Calculated properties

ferroelectric orthorhombic HfO2, Si_Hf-V_O associate, charge -3, spin 1/2, on the O site with 3 Hf at a mean 2.10 Å, about C1 symmetry, nucleus: Hf with 6 O at 2.08 to 2.76 Å and 1 Si at 2.59 Å, 2.59 Å from the atom with the most spin
functional: r²SCAN on HSE06 geometries
remark: the electron may be partly the host's own
net spin within the atom's Voronoi cell: 0.205 electrons